First-principles data

beta-Ga2O3 in C2/m, F on O's site next to Sn on Ga's site by HSE06 hybrid DFT -> (+2/0) transition level above the valence band 3.79 eV, (+2/0) transition level below the conduction band 0.39 eV
rhombohedral K2LiAlF6 in R-3m, (0001) surface, ending in half a plane of Li over K, from the bulk band edges by HSE06 hybrid DFT -> conduction band minimum below the vacuum level -1.51 eV
tetragonal scheelite bismuth vanadate in I4$_1$/a, missing oxygen atom by r²SCAN with HSE06 band edges (remark: further charges may be stable) -> (+2/+1) double donor level above the valence band 2.50 eV, (+2/+1) double donor level below the conduction band 0.79 eV
La$_3$MoO$_7$ in P2$_1$2$_1$2$_1$, (0 1 0) slab, terminated by O over O (out of 3 O), a half-occupied layer of La$_2$Mo$_2$, 2 O (out of 3 O), La$_4$O$_6$, O, 3 O and La$_2$Mo$_2$ by r²SCAN+U -> surface energy 1.05 J/m2
RbGdTe$_4$ in P4/nbm, (1 0 0) slab, terminated by 2 Te over RbGd, from the bulk band edges by HSE06 hybrid DFT -> valence band maximum below the vacuum level 4.30 eV
MgPd$_5$Te in P4/mmm, (1 0 1) slab, terminated by Pd over Pd and Pd by r2SCAN meta-GGA -> work function Φ 4.42 eV
La3CuSiSe7 in P63, Si on Cu's site, in the growth that favours it most by r²SCAN+rVV10 with HSE06 band edges (remark: further charges may be stable) -> defect formation energy E^f for a mid-gap Fermi level 1.09 eV
Ti$_7$SiN$_8$ in Fm$\bar{3}$m, (1 0 0) slab, terminated by Ti$_3$SiN$_4$ over N and, on the other side, terminated by N over Ti$_4$N$_2$ by r2SCAN meta-GGA -> mean surface excess energy per unit area 1.40 J/m2, mean tensile surface stress averaged over in-plane directions 3.9 N/m
FePS in P2$_1$/c, (0 1 0) slab, terminated by PS over 2 Fe, from the bulk band edges by HSE06 hybrid DFT -> conduction band minimum below the vacuum level 4.65 eV
Hg$_x$Mg$_{1-x}$S (x = 0.745) in F$\bar{4}$3m, random-alloy phase by r²SCAN+rVV10 -> average Hg–S nearest-neighbor distance 2.55 Å, average Mg–S nearest-neighbor distance 2.45 Å
ordered MgSe$_{0.75}$S$_{0.25}$ in Pmn2$_1$, fluorine atom occupying a sulfur lattice site, growth conditions most conducive to defect formation by r²SCAN+rVV10 with HSE06 band edges -> formation energy at the VBM for charge state +1 -1.09 eV, formation energy at the VBM for charge state 0 1.83 eV, formation energy at the VBM for charge state -1 5.17 eV
ordered Mg$_{0.5}$Hg$_{0.5}$S in R3m, (11$\bar{2}$0) slab, terminated by MgHgS$_2$ over MgHgS$_2$, from the bulk band edges by HSE06 hybrid DFT -> conduction band minimum below the vacuum level 4.62 eV
PdF$_4$ (palladium tetrafluoride) in Fdd2, missing fluorine atom, 16b (0.11, 0.09, 0.78), μ$_i$ set by the competing phases the host would decompose into by r²SCAN with HSE06 band edges (remark: further charges may be stable) -> formation energy at the VBM for charge state 0 0.65 eV, formation energy at the VBM for charge state -1 3.36 eV
2H-gallium(II) sulfide, bromine atom occupying a sulfur lattice site by r²SCAN+rVV10 with HSE06 band edges -> FWHM at 300 K of the luminescence from hole capture by a centre of charge 0 0.43 eV
Ag$_6$W$_3$O$_8$(TeO$_3$)$_4$ in C2/c, niobium atom occupying a tungsten lattice site, frac. coords [0.16, 0.31, 0.34], Wyckoff symbol 8f by r²SCAN with HSE06 band edges (remark: further charges may be stable) -> (0/−1) acceptor level above the valence band 1.02 eV, (0/−1) acceptor level below the conduction band 2.87 eV
trirutile-type nickel antimonate, (1 1 0) slab, terminated by 3 O over Ni$_2$Sb$_4$O$_6$, from the bulk band edges by r²SCAN+U -> conduction band minimum below the vacuum level 6.44 eV